Relaxed structures from a DFT study of one impact of a neutral 5 eV O atom on bare TiN(100); incident along the normal, on a line that passes 1.08 Å from N at the top and 1.12 Å from Ti 0.2 Å below the top

They can include metastable forms, forms that only their symmetry keeps from distorting, and reference structures, such as a clean host or a free molecule. Many lattices were held, and may come from another functional. Learned potentials proposed many of the starting structures, and made any amorphous part.

A slab after an impact (100 N, 1 O and 100 Ti atoms), relaxed in r2SCAN with the first 40 atoms held:
201
Lattice="12.673 4.2243 0 -4.2243 12.673 0 0 0 22.5" pbc="T T F"
N 0 0 2
Ti 0 2.112 2
N 2.112 2.112 2
Ti 4.224 2.112 2
N 6.337 2.112 2
N 0 4.224 2
Ti 2.112 4.224 2
N 4.224 4.224 2
Ti 6.337 4.224 2
N 8.449 4.224 2
Ti 10.561 4.224 2
N -2.112 6.337 2
Ti 0 6.336 2
N 2.112 6.337 2
Ti 4.224 6.336 2
N 6.337 6.337 2
Ti 8.449 6.336 2
N 10.561 6.337 2
Ti -2.112 8.449 2
N 0 8.449 2
Ti 2.112 8.449 2
N 4.224 8.449 2
Ti 6.337 8.449 2
N 8.449 8.449 2
Ti 10.561 8.449 2
N -2.112 10.561 2
Ti 0 10.561 2
N 2.112 10.561 2
Ti 4.224 10.561 2
N 6.336 10.561 2
Ti 8.449 10.561 2
Ti -2.112 12.673 2
N 0 12.673 2
Ti 2.112 12.673 2
N 4.224 12.673 2
Ti 6.336 12.673 2
N 8.449 12.673 2
Ti 4.224 14.785 2
N 6.336 14.785 2
Ti 8.449 14.785 2
N 0 2.112 3.996
N 4.225 2.112 4.028
N 2.112 4.225 4.031
N 6.337 4.224 4.034
N 10.562 4.223 4.03
N 0 6.337 4.029
N 4.225 6.336 4.031
N 8.448 6.337 4.028
N -2.112 8.448 4.035
N 2.112 8.448 4.029
N 6.337 8.448 4.029
N 10.561 8.448 4.031
N 0 10.56 4.031
N 4.225 10.56 4.031
N 8.449 10.56 4.031
N -2.112 12.673 4.03
N 2.112 12.673 4.029
N 6.337 12.673 4.029
N 4.224 14.785 4.031
N 8.449 14.784 4.028
Ti 2.113 2.111 4.077
Ti 6.339 2.115 4.071
Ti 0.002 4.226 4.076
Ti 4.221 4.224 4.072
Ti 8.452 4.223 4.071
Ti 12.671 4.224 4.079
Ti 2.115 6.337 4.072
Ti 6.335 6.332 4.07
Ti 10.56 6.338 4.076
Ti -0.004 8.448 4.071
Ti 8.449 8.45 4.073
Ti 4.225 8.45 4.073
Ti -2.11 10.561 4.071
Ti 2.112 10.561 4.074
Ti 6.337 10.561 4.074
Ti 10.559 10.559 4.071
Ti 0.002 12.672 4.073
Ti 4.223 12.671 4.074
Ti 8.454 12.671 4.072
Ti 6.334 14.784 4.072
Ti 0.002 2.11 6.109
N 0 0.004 6.169
N 2.108 2.112 6.168
Ti 4.224 2.113 6.192
N 6.336 2.111 6.167
N 0.001 4.219 6.168
Ti 2.112 4.225 6.194
N 4.223 4.222 6.168
Ti 6.338 4.225 6.181
N 8.45 4.225 6.167
Ti 10.56 4.223 6.194
N -2.11 6.335 6.168
Ti -0.003 6.337 6.192
N 2.112 6.335 6.168
Ti 4.23 6.333 6.193
N 6.338 6.336 6.166
Ti 8.448 6.334 6.191
N 10.566 6.336 6.168
N 0.001 8.447 6.167
Ti 2.108 8.445 6.186
N 4.225 8.448 6.168
Ti 6.338 8.441 6.186
N 8.45 8.447 6.168
Ti 10.563 8.446 6.194
Ti -2.111 8.45 6.181
N -2.113 10.561 6.168
Ti -0.005 10.557 6.194
N 2.113 10.56 6.168
Ti 4.225 10.559 6.186
N 6.337 10.56 6.168
Ti 8.455 10.561 6.192
Ti -2.112 12.67 6.192
N 0 12.673 6.168
Ti 2.109 12.676 6.186
N 4.224 12.672 6.168
Ti 6.342 12.675 6.187
N 8.449 12.673 6.167
Ti 4.222 14.788 6.192
N 6.338 14.785 6.167
Ti 8.452 14.784 6.191
N 0.001 2.111 8.239
Ti 0.003 0.057 8.276
Ti 2.059 2.11 8.278
N 4.213 2.113 8.292
Ti -0.003 4.167 8.278
N 2.109 4.222 8.291
Ti 4.223 4.217 8.273
N 6.337 4.223 8.282
Ti 8.451 4.228 8.274
N 10.564 4.226 8.29
Ti -2.106 6.33 8.275
N 0 6.324 8.293
Ti 2.108 6.339 8.274
N 4.221 6.331 8.287
Ti 6.333 6.34 8.274
N 8.461 6.334 8.292
Ti 10.616 6.338 8.277
N -2.111 8.448 8.284
N 2.113 8.448 8.284
Ti 4.22 8.447 8.271
N 6.337 8.448 8.285
Ti 8.453 8.444 8.274
N 10.565 8.444 8.292
Ti 0.01 8.451 8.275
Ti -2.117 10.564 8.274
N -0.004 10.565 8.287
Ti 2.113 10.56 8.272
N 4.225 10.559 8.286
Ti 6.338 10.56 8.271
N 8.454 10.553 8.288
N -2.115 12.675 8.292
Ti 0.001 12.678 8.274
N 2.113 12.671 8.285
Ti 4.229 12.672 8.272
N 6.337 12.671 8.284
Ti 8.44 12.664 8.274
Ti 2.117 14.778 8.274
N 4.23 14.788 8.287
Ti 6.34 14.778 8.272
N 8.45 14.795 8.291
Ti 4.239 2.119 10.276
Ti 2.094 4.221 10.278
Ti 6.342 4.222 10.27
Ti 10.573 4.233 10.276
Ti 4.231 6.327 10.274
Ti 8.43 6.33 10.276
Ti -0.008 6.355 10.278
Ti 2.113 8.443 10.275
Ti 6.335 8.445 10.273
Ti 10.577 8.425 10.281
Ti -2.114 8.452 10.27
Ti -0.004 10.557 10.274
Ti 4.226 10.56 10.274
Ti 8.458 10.557 10.275
Ti -2.123 12.685 10.281
Ti 2.111 12.673 10.274
Ti 6.343 12.673 10.274
Ti 4.226 14.789 10.274
Ti 8.455 14.77 10.274
N 2.127 2.111 10.42
N -0.001 4.234 10.426
N 4.22 4.22 10.446
N 8.453 4.224 10.446
N -2.109 6.333 10.447
N 2.109 6.333 10.448
N 10.549 6.332 10.424
N 8.451 8.443 10.447
N -2.115 10.562 10.449
N 0.003 12.676 10.447
N 6.341 14.785 10.446
N 8.452 16.882 10.418
N 6.338 2.112 10.454
N 6.335 6.335 10.455
N 0 8.448 10.455
N 4.224 8.45 10.451
N 2.115 10.562 10.45
N 6.335 10.555 10.45
N 4.227 12.669 10.451
N 8.449 12.67 10.454
Ti 0.008 2.1 10.962
O 0.025 2.068 12.599
